First-principles data

* Bi5Ir2O12 [C2/m]: r2SCAN density 9.79 g/cm³, energy above competing phases 47 meV/atom, cohesive energy 4.27 eV/atom, states at Fermi level 0.24 per eV per atom